According to DFT (PBEsol), β1-Cu3Al in Fm-3m (-1.5% biaxial strain in the (110) plane) has an average volume per atom of 12 A^3/atom.